DFT results

compound	case	theory	remark	result
amorphous In-Zn oxide (In:Zn = 1:2)	O atom (bonded to 1 In and 2 Zn; 3.80 Å from the defect) at interstitial H (charge +1; as a hydroxyl; nearest metals Zn at 2.3 Å, Zn at 2.5 Å, Zn at 2.5 Å, In at 2.6 Å and Zn at 2.7 Å)	r²SCAN	not checked against measurements; a learned potential made the glass; without the cell's charged background, about 0.2 eV higher per unit of positive charge; with the core hole its sign may differ	initial-state O 1s binding-energy shift (relative to its element's mean in the defect-free film) -0.65 eV; initial-state O 1s binding-energy shift (relative to the same atom without the defect) -0.01 eV
amorphous indium-zinc oxide (5:1 In:Zn)	O atom (bonded to 4 In; 2.67 Å from the defect) at an O vacancy (charge 0; the missing O was bonded to 3 In; nearest metals In at 2.3 Å, In at 2.3 Å, In at 2.4 Å, In at 2.8 Å and In at 3.2 Å)	r²SCAN	not checked against measurements; a learned potential made the glass; with the core hole its sign may differ	initial-state O 1s binding-energy shift (relative to its element's mean in the defect-free film) 0.34 eV; initial-state O 1s binding-energy shift (relative to the same atom without the defect) 0.27 eV
amorphous In-Ga-Zn oxide (In:Ga:Zn = 3:1:1)	O atom (bonded to 3 In; 3.78 Å from the defect) at interstitial H (charge -1; as H on metal; nearest metals In at 1.8 Å, In at 2.3 Å, In at 2.7 Å, In at 3.0 Å and Ga at 3.2 Å)	r²SCAN	not checked against measurements; a learned potential made the glass; usually not the lowest form at this charge; without the cell's charged background, about 0.2 eV higher per unit of positive charge; with the core hole its sign may differ	initial-state O 1s binding-energy shift (relative to its element's mean in the defect-free film) -0.23 eV; initial-state O 1s binding-energy shift (relative to the same atom without the defect) -0.04 eV
amorphous indium-gallium oxide (2:1 In:Ga)	O atom (bonded to 2 In and 1 Ga; 3.40 Å from the defect) at interstitial H (charge -1; as H on metal; nearest metals In at 1.8 Å, In at 2.0 Å, Ga at 2.4 Å, Ga at 3.3 Å and Ga at 3.6 Å)	r²SCAN	not checked against measurements; a learned potential made the glass; usually not the lowest form at this charge; without the cell's charged background, about 0.2 eV higher per unit of positive charge; with the core hole its sign may differ	initial-state O 1s binding-energy shift (relative to its element's mean in the defect-free film) 0.29 eV; initial-state O 1s binding-energy shift (relative to the same atom without the defect) 0.34 eV
In-Ga-Zn oxide (amorphous, 2:1:1 metal atomic ratio)	O atom (bonded to 2 In, 1 Ga and 1 Zn; 2.77 Å from the defect) at an O vacancy holding one H (charge -1; as H on metal; the missing O was bonded to 1 In, 1 Ga and 1 Zn; nearest metals Ga at 1.5 Å, In at 1.8 Å, Zn at 2.1 Å, In at 3.6 Å and In at 3.6 Å)	r²SCAN	not checked against measurements; a learned potential made the glass; it may ionize in a larger cell; metals trap two of the electrons, and in HSE06 such forms are almost never as stable as charge +1; without the cell's charged background, about 0.2 eV higher per unit of positive charge; with the core hole its sign may differ	initial-state O 1s binding-energy shift (relative to its element's mean in the defect-free film) -0.22 eV; initial-state O 1s binding-energy shift (relative to the same atom without the defect) 0.06 eV
In-Ga-Zn oxide (amorphous, 3:1:2 metal atomic ratio)	O atom (bonded to 1 In, 1 Ga and 2 Zn; 3.51 Å from the defect) at interstitial H (charge -1; as a hydroxyl; nearest metals Ga at 2.4 Å, Ga at 2.5 Å, In at 2.6 Å, In at 2.7 Å and Zn at 3.2 Å)	r²SCAN	not checked against measurements; a learned potential made the glass; it may ionize in a larger cell; metals trap two of the electrons, and in HSE06 such forms are almost never as stable as charge +1; without the cell's charged background, about 0.2 eV higher per unit of positive charge; with the core hole its sign may differ	initial-state O 1s binding-energy shift (relative to its element's mean in the defect-free film) 0.03 eV; initial-state O 1s binding-energy shift (relative to the same atom without the defect) 0.04 eV
a-InGaZnO4 (cooling rate 3 K/ps)	O atom (bonded to 1 In and 3 Zn; 3.44 Å from the defect) at interstitial H (charge +1; as a hydroxyl; nearest metals Ga at 2.3 Å, Ga at 2.6 Å, In at 2.8 Å, Zn at 2.9 Å and In at 3.0 Å)	r²SCAN	not checked against measurements; a learned potential made the glass; includes a lasting rearrangement of the glass; without the cell's charged background, about 0.2 eV higher per unit of positive charge; with the core hole its sign may differ	initial-state O 1s binding-energy shift (relative to its element's mean in the defect-free film) -0.11 eV; initial-state O 1s binding-energy shift (relative to the same atom without the defect) 0.08 eV
In-Ga-Zn oxide (amorphous, 2:1:3 metal atomic ratio)	O atom (neighbours Ga at 1.84 Å (which has 4 O), Ga at 1.86 Å (5 O), Zn at 1.92 Å (3 O); 2.78 Å from the defect) at interstitial H (charge -1; as H on metal; nearest metals Zn at 1.6 Å, Zn at 1.7 Å, Ga at 2.5 Å, Zn at 2.5 Å and Ga at 3.0 Å)	r²SCAN	not checked against measurements; a learned potential made the glass; usually not the lowest form at this charge; without the cell's charged background, about 0.2 eV higher per unit of positive charge; with the core hole its sign may differ	initial-state O 1s binding-energy shift (relative to its element's mean in the defect-free film) -0.15 eV; initial-state O 1s binding-energy shift (relative to the same atom without the defect) -0.44 eV
amorphous In-Zn oxide (In:Zn = 1:5)	O atom (bonded to 1 In and 3 Zn; 2.97 Å from the defect) at an O vacancy holding two H (charge +2; as one H on metal and a hydroxyl; the missing O was bonded to 4 Zn; nearest metals Zn at 1.7 Å, Zn at 2.0 Å, Zn at 2.2 Å, Zn at 2.6 Å and In at 3.1 Å)	r²SCAN	not checked against measurements; a learned potential made the glass; includes a lasting rearrangement of the glass; without the cell's charged background, about 0.2 eV higher per unit of positive charge; with the core hole its sign may differ	initial-state O 1s binding-energy shift (relative to its element's mean in the defect-free film) 0.25 eV; initial-state O 1s binding-energy shift (relative to the same atom without the defect) -0.01 eV
amorphous indium-gallium oxide (1:1 In:Ga)	O atom (neighbours In at 2.04 Å (which has 5 O), In at 2.10 Å (6 O), In at 2.11 Å (6 O)), defect-free, quenched sample 5	r²SCAN	not checked against measurements; a learned potential made the glass	initial-state O 1s binding-energy shift (relative to its element's mean in the defect-free film) -1.20 eV
In-Ga-Zn oxide (amorphous, 1:4:1 metal atomic ratio)	O atom (bonded to 2 In and 2 Ga; to 1 In and 2 Ga without the defect; 2.80 Å from the defect) at an O vacancy holding one H (charge +1; as H on metal; the missing O was bonded to 1 In and 2 Ga; nearest metals Ga at 2.1 Å, In at 2.5 Å, Ga at 2.6 Å, Ga at 3.2 Å and Ga at 3.4 Å)	r²SCAN	not checked against measurements; a learned potential made the glass; without the cell's charged background, about 0.2 eV higher per unit of positive charge; with the core hole its sign may differ	initial-state O 1s binding-energy shift (relative to its element's mean in the defect-free film) -0.19 eV; initial-state O 1s binding-energy shift (relative to the same atom without the defect) 0.12 eV
In-Ga-Zn oxide (amorphous, 2:3:1 metal atomic ratio)	O atom (bonded to 1 In, 2 Ga and 1 Zn; 3.61 Å from the defect) at interstitial H (charge -1; as a hydroxyl; nearest metals In at 2.3 Å, Ga at 2.5 Å, Ga at 2.6 Å, Ga at 2.7 Å and Zn at 3.0 Å)	r²SCAN	not checked against measurements; a learned potential made the glass; metals trap two of the electrons, and in HSE06 such forms are almost never as stable as charge +1; includes a lasting rearrangement of the glass; without the cell's charged background, about 0.2 eV higher per unit of positive charge; with the core hole its sign may differ	initial-state O 1s binding-energy shift (relative to its element's mean in the defect-free film) -0.72 eV; initial-state O 1s binding-energy shift (relative to the same atom without the defect) -0.10 eV
In-Ga-Zn oxide (amorphous, 1:3:2 metal atomic ratio)	O atom (bonded to 1 In and 2 Ga; 2.76 Å from the defect) at an O vacancy (charge 0; the missing O was bonded to 3 Ga; nearest metals Ga at 1.6 Å, Ga at 2.5 Å, Zn at 2.6 Å, Ga at 2.6 Å and Ga at 3.3 Å)	r²SCAN	not checked against measurements; a learned potential made the glass; with the core hole its sign may differ	initial-state O 1s binding-energy shift (relative to its element's mean in the defect-free film) 0.12 eV; initial-state O 1s binding-energy shift (relative to the same atom without the defect) -0.34 eV
amorphous Ga-Zn oxide (Ga:Zn = 1:1)	O atom (bonded to 1 Ga and 2 Zn; 2.91 Å from the defect) at an O vacancy (charge +2; the missing O was bonded to 2 Ga and 1 Zn; nearest metals Zn at 1.8 Å, Ga at 2.0 Å, Ga at 2.4 Å, Ga at 3.0 Å and Zn at 3.2 Å)	r²SCAN	not checked against measurements; a learned potential made the glass; without the cell's charged background, about 0.2 eV higher per unit of positive charge; with the core hole its sign may differ	initial-state O 1s binding-energy shift (relative to its element's mean in the defect-free film) 0.04 eV; initial-state O 1s binding-energy shift (relative to the same atom without the defect) 0.12 eV
amorphous indium-gallium oxide (1:2 In:Ga)	O atom (bonded to 3 Ga; 2.28 Å from the defect) at interstitial H (charge -1; as H on metal; nearest metals In at 1.8 Å, In at 1.9 Å, Ga at 2.6 Å, Ga at 3.0 Å and Ga at 3.1 Å)	r²SCAN	not checked against measurements; a learned potential made the glass; usually not the lowest form at this charge; includes a lasting rearrangement of the glass; without the cell's charged background, about 0.2 eV higher per unit of positive charge; with the core hole its sign may differ	initial-state O 1s binding-energy shift (relative to its element's mean in the defect-free film) 0.22 eV; initial-state O 1s binding-energy shift (relative to the same atom without the defect) -0.33 eV
amorphous indium-gallium oxide (1:5 In:Ga)	O atom (bonded to 3 In and 1 Ga; 3.07 Å from the defect) at interstitial H (charge -1; as H on metal; nearest metals Ga at 1.5 Å, Ga at 2.7 Å, Ga at 2.9 Å, In at 3.2 Å and Ga at 3.3 Å)	r²SCAN	not checked against measurements; a learned potential made the glass; usually not the lowest form at this charge; includes a lasting rearrangement of the glass; without the cell's charged background, about 0.2 eV higher per unit of positive charge; with the core hole its sign may differ	initial-state O 1s binding-energy shift (relative to its element's mean in the defect-free film) -0.05 eV; initial-state O 1s binding-energy shift (relative to the same atom without the defect) -0.08 eV